formula  space group  case  functional  remark  result
α-molybdenum disilicide  -  -  PBEsol + Boltzmann transport  the same calculation in r2SCAN missed its lab check  a-axis phonon-limited resistivity at 673 K 47.1 micro-ohm cm; electron-phonon resistivity at 673 K along [001] 31.8 micro-ohm cm; orientationally averaged phonon-limited resistivity at 673 K 40.6 micro-ohm cm
β-ZrSi  Cmcm  -  r2SCAN + Boltzmann transport  this method missed its lab check  a-axis phonon-limited resistivity at 673 K 37.1 micro-ohm cm; phonon-limited electrical resistivity along b at 673 K 35.8 micro-ohm cm; electron-phonon resistivity at 673 K along [001] 28.1 micro-ohm cm; orientationally averaged phonon-limited resistivity at 673 K 33.2 micro-ohm cm
D022 Al<sub>3</sub>Hf  -  tetragonal D0_22-ordered, space group I4/mmm (No. 139)  PBEsol + Boltzmann transport  the same calculation in r2SCAN missed its lab check  a-axis phonon-limited resistivity at 673 K 23.7 micro-ohm cm; electron-phonon resistivity at 673 K along [001] 25.4 micro-ohm cm; orientationally averaged phonon-limited resistivity at 673 K 24.2 micro-ohm cm
Pd<sub>2</sub>In<sub>3</sub>  P-3m1, trigonal  -  PBEsol + Boltzmann transport  the same calculation in r2SCAN missed its lab check  a-axis phonon-limited resistivity at 673 K 18.3 micro-ohm cm; electron-phonon resistivity at 673 K along [001] 28.0 micro-ohm cm; orientationally averaged phonon-limited resistivity at 673 K 20.7 micro-ohm cm